Calculated properties

IrAl (Pm$\bar{3}$m), aluminum self-interstitial (Al$_\text{i}$) by DFT-r2SCAN (remark: not checked against measurements; a lower path may exist) -> migration volume 0.1 Å3, Vineyard prefactor 3.6 THz, magnitude of the imaginary frequency at the saddle point 1.7 THz
beta-Si$_{3}$N$_{4}$ (P6$_{3}$/m), phosphorus–phosphorus defect pair (P$_\text{Si}$–P$_\text{Si}$), charge 0, atom: N with 1 P at 1.54 Å and 1 Si at 1.67 Å, 1.5 Å from the defect by HSE06 ΔSCF on r2SCAN geometries (remark: such values missed their lab check) -> ΔE$_{B}$(N 1s) relative to the same site in the perfect lattice -1.23 eV, N 1s XPS chemical shift vs. the mean of all nitrogen sites in the defect-free crystal -1.54 eV
the reaction Si3H8* + Cl* → SiH3SiH2SiH2* + HCl* on Si-terminated C54-TiSi2(111) by r2SCAN+rVV10//rev-vdW-DF2 (remark: the same calculation in rev-vdW-DF2 missed its lab check) -> energy barrier measured from the isolated adsorbed reactants 1.35 eV
pristine Mo(110), reaction MoCl5 → MoCl5* (between the inhibitors) at a full inhibitor layer of butylamine (bound by BuNH2 → C4H10N* + ½ H2; 5.9 per nm²), supercell area of 1.54 nm² by optB88-vdW//r2SCAN+rVV10 (remark: not checked against measurements; the inhibitors move aside, over an unknown barrier; the top may be a constrained point on the way into the layer) -> transition-state energy referenced to the reactants at infinite separation 0.89 eV
amorphous In-Ga-Zn oxide (In:Ga:Zn = 1:1:2), O atom (of a hydroxyl; neighbours Zn at 2.13 Å (which has 4 O), In at 2.17 Å (5 O), In at 2.39 Å (5 O); H at 1.018 Å; 1.02 Å from the defect) at interstitial H (charge +1; as a hydroxyl; nearest metals In at 2.5 Å, Zn at 2.5 Å, In at 2.7 Å, In at 2.7 Å and Zn at 2.7 Å), 1 eV broadening, energy scale calibrated to ZnO's measured peak by r2SCAN with a full core hole (remark: not checked against measurements; a learned potential made the glass) -> O K-edge absorption cross section at the 1st of 3 peaks 1.01 Mb, O K-edge XANES peak height (absolute cross section, 2nd of 3 peaks) 1.35 Mb, O K-edge XANES peak cross-section (peak 3 of 3) 0.37 Mb
clean AlN(10$\bar{1}$0), etch step *NH2 + *NH → *N + NH3(g) (NH3 forming from NH2 and a neighbouring NH; once the site has reacted with 3 HCl), cell area 0.93 nm² by rev-vdW-DF2//r2SCAN+rVV10 (remark: not checked against measurements; the initial surface may have a lower form) -> E$_{a}$ 2.96 eV, activation energy of the reverse reaction, measured from the adsorbed products 0.29 eV
freestanding corundum-type Al$_{2}$O$_{3}$ (α phase, R$\bar{3}$c) nanosheet with (10$\bar{1}$0) faces and a thickness of 8 cation layers, indexed on a 4.8 × 4.8 × 13.0 Å cell, 2×1 cell, bare, doped with 2 Mg for Al and 1 O vacancy per 123 Å² cell, dopants in the second cation layer by LDA on r2SCAN+rVV10 geometries (remark: not checked against measurements; includes a move of the O vacancy to the surface) -> solution energy (taking up rock-salt MgO and giving off corundum) 0.360 eV per Mg, doping-induced change in the vacuum level difference (dopant-side surface minus opposite surface) 0.10 eV
single Si vacancy in the near-interface region of HfO$_{2}$ on (001)-oriented Si, 8.5 Å inside the Si from Si/HfO$_{2}$ interface 1 (top (001) face of Si), site with 4 bonds to Si by DFT-HSE06 (remark: one site in one model; the defect moves or rebonds away from this site; not converged with the cell's size; this method missed its lab check; includes rebonding) -> vertical (Franck–Condon) transition level from charge state -1 to -2, above E$_{V}$ of Si 1.38 eV, E$_{rel}$ (q: -1 → -2, after the vertical transition) 0.35 eV, vertical (Franck–Condon) transition level from charge state -2 to -1, above E$_{V}$ of Si 0.76 eV, E$_{rel}$ (q: -2 → -1, after the vertical transition) 0.27 eV, ΔQ (-1/-2) 3.8 amu^½ Å
GaP, nitrogen at the phosphorus position (N$_\text{P}$), neutral charge state by DFT-r2SCAN -> N off-site displacement Δr 0.00 Å
bare Ru(0001), reaction [C5H6O2]H* + HfCpCl3 → [C5H6O2]Hf(C5H5)Cl2* + HCl (HfCpCl3 = trichloro(cyclopentadienyl)hafnium) at a full inhibitor layer of acetylacetone (enol) (bound by Hacac → C5H7O2* + ½ H2; 2.5 per nm²), 1.57 nm² cell by r2SCAN+rVV10 (remark: not checked against measurements) -> reaction energy from the separated reactants to the separated products 0.33 eV
the reaction CHOH* → CH* + OH* on Al-terminated γ-TiAl(110) by RPBE//rev-vdW-DF2 (remark: not checked against measurements) -> ΔE of reaction with adsorbates at infinite separation -2.05 eV
GaEt3 adsorbed on bare Si(100), with buckled dimers (p(2×2)), undissociated, 0.85 molecules/nm² by r2SCAN+rVV10 (remark: at best metastable, as a reacted form is lower in r2SCAN+rVV10) -> slab deformation energy 0.15 eV, E$_{def}$(adsorbate) 0.59 eV, interaction energy between the distorted adsorbate and distorted surface -2.11 eV, E$_{c}$^nl contribution to E$_{ads}$ -0.52 eV
4H-SiC, hydrogen–arsenic defect pair (H$_\text{i}$–As$_\text{Si}$), 4H polytype, charge state 0, point group Cs by RPBE at r2SCAN's lattice -> ⟨d(H–Si)⟩ over 3 Si neighbors of the defect H 1.809 Å
amorphous In-Ga-Zn oxide (In:Ga:Zn = 1:3:2), Ga atom (neighbours O at 1.86, 1.88, 1.88 and 1.94 Å; nearest metal Ga at 3.04 Å; 3.99 Å from the defect) at an O vacancy holding one H (charge 0; as H on metal; the missing O was bonded to 1 Ga and 3 Zn; nearest metals Zn at 1.4 Å, Ga at 1.8 Å, Ga at 3.2 Å, Zn at 3.4 Å and Ga at 3.6 Å) by LAK on r2SCAN geometries (remark: a learned potential made the glass; this form is never the stable one in HSE06) -> atomic s spin population ρ$_{s}$ in the PAW sphere 0.002 electrons, p contribution to the atom's net spin in its projector augmented-wave (PAW) sphere 0.002 electrons, d component of the site-projected spin magnetisation (PAW sphere) 0.000 electrons
C (Fd$\bar{3}$m), pure shear stress on the (110) plane in the [1$\bar{1}$0] direction by DFT-PBEsol (remark: not checked against measurements; another distortion may set in much earlier) -> engineering shear strain γ at the ideal shear strength 42 %
gas-phase reaction Al(N(CH3)2)(C2H5)2 → Al(C2H5)2 + N(CH3)2 by r2SCAN-D4//PBE0-D3(BJ) (remark: not checked against measurements) -> heat of reaction, ΔH, at 298 K 364.4 kJ/mol